Calculated properties

[DD-PBE0 on HSE06 geometries] ordered Hf0.5Zr0.5O2 [Pc, No. 7], nearest-neighbor W_Hf–C_O pair, polar orthorhombic phase, Hf and Zr in alternate (001) planes, charge -1, spin 1/2, on the O site with 1 Hf and 2 Zr at a mean 2.11 Å, about C1 symmetry, nucleus: Zr with 7 O at 2.04 to 2.24 Å, 3.41 Å from the atom with the most spin (remark: hardly checked against measurements for such a metal; the isotropic part is numerically unsure by about 3 MHz; the isotropic part lacks core polarization): isotropic ⁹¹Zr hyperfine coupling a = -14.0 MHz